First-principles data

| Crystal | Space group | Theory | Result |
|---|---|---|---|
| MgRb3I5 | #140 | r2SCAN+rVV10 | electric field gradient V_zz at Mg -0.37 ×10²¹ V/m²; EFG asymmetry parameter η at the Mg site 0.00; abs(C_Q) for Mg 1.76 MHz; highest Mg NQR frequency 0.527 MHz |
| Y5In2Bi | I4/mcm | r²SCAN | electric field gradient V_zz at In 9.68 ×10²¹ V/m²; EFG asymmetry parameter η at the In site 0.83; abs(C_Q) for In 181 MHz; highest In NQR frequency 28.4 MHz; electric field gradient V_zz at Bi 2.28 ×10²¹ V/m²; EFG asymmetry parameter η at the Bi site 0.00 |
| Ag8SrTe6 | #148 | r2SCAN+rVV10 | electric field gradient V_zz at Sr -0.25 ×10²¹ V/m²; EFG asymmetry parameter η at the Sr site 0.00; abs(C_Q) for Sr 1.82 MHz; highest Sr NQR frequency 0.303 MHz; electric field gradient V_zz at Te -17.3 ×10²¹ V/m²; EFG asymmetry parameter η at the Te site 0.37 |
| VMnS4 | #10 | r2SCAN+rVV10 | electric field gradient V_zz at Mn 1.98 ×10²¹ V/m²; EFG asymmetry parameter η at the Mn site 0.03; abs(C_Q) for Mn 15.8 MHz; highest Mn NQR frequency 4.74 MHz; electric field gradient V_zz at V 4.34 ×10²¹ V/m²; EFG asymmetry parameter η at the V site 0.39 |